Ca2AlGaSn2H2 [P3m1] by r²SCAN -> E_f -0.46 eV per atom
IrPt [I4₁/amd] by MS-B86bl -> E_f 0.07 eV per atom